Simulation summary

r2SCAN meta-GGA predicts that LiMnSb (P4/nmm, No. 129) has an electron effective mass in the ab plane of 0.81 m₀ and an effective mass of electrons along the crystallographic c axis of 0.60 m₀. r2SCAN+rVV10 predicts that Tl3UGe2Se6 (C2/m) has an electron effective mass along b of 1.9 m₀, an electron effective mass at 2° from the a axis of 2.0 m₀ and a me* (2° from c*) of 20 m₀. r2SCAN+rVV10 predicts that KAlSiS4 (I-4, No. 82) has an electron effective mass in the ab plane of 1.9 m₀ and an effective mass of electrons along the crystallographic c axis of 3.3 m₀. r2SCAN+rVV10 gives Cs2MnAuS4 (Amm2) a me*[100] of 0.29 m₀, an electron effective mass along b of 2.6 m₀ and an effective mass of electrons along the crystallographic c axis of 3.6 m₀. r2SCAN+rVV10 gives CdGa2Po4 (I-4, No. 82) an electron effective mass in the ab plane of 0.044 m₀ and an effective mass of electrons along the crystallographic c axis of 0.11 m₀. r2SCAN meta-GGA predicts that CaY4Si3O13 (P6_3, No. 173) has an electron effective mass in the ab plane of 5.2 m₀ and an effective mass of electrons along the crystallographic c axis of 1.3 m₀. r2SCAN meta-GGA predicts that ScAlF6 (R-3, No. 148) has an effective mass of electrons along the crystallographic c axis of 47 m₀. r2SCAN+rVV10 gives NiCoP2S6 (C2, No. 5) a me* (12° from c*) of 8.8 m₀, an electron effective mass at 12° from the a axis of 26 m₀ and an electron effective mass along b of 38 m₀. r2SCAN meta-GGA gives Ru2O2F3 (C2/c, No. 15) an electron effective mass along b of 0.88 m₀, an electron effective mass me* at 4° from c of 4.9 m₀ and a me* at 4° from the (100) plane normal of 21 m₀. r2SCAN+U predicts that Ca3YMn3O3(BO3)4 (Pm, No. 6) has an electron effective mass along b of 2.1 m₀, an electron effective mass at 9° from the a axis of 7.1 m₀ and a me* (9° from c*) of 8.8 m₀. r2SCAN+rVV10 gives Mg3O(OH)4 (P-3m1) an electron effective mass in the ab plane of 0.46 m₀ and an effective mass of electrons along the crystallographic c axis of 0.48 m₀. r2SCAN meta-GGA gives PuH2CP2O6 (C2/m, No. 12) a me*[100] of 14 m₀.